| Crystal | Space group | System | Functional | Remark | Result |
|---|---|---|---|---|---|
| BN | Fmm2 | C replacing N, substituted fraction x = 1/12 | rev-vdW-DF2 | - | net spin moment of the cell 0.999 μB; largest spin moment on one atom 0.273 μB |
| massicot (PbO) | - | neutral Cu interstitial defect, Pb-rich limit, 32-atom supercell | PET-OMAD-S (machine-learned potential) | doubtful: it includes the strain energy of another functional's geometry | formation energy 1.5 eV |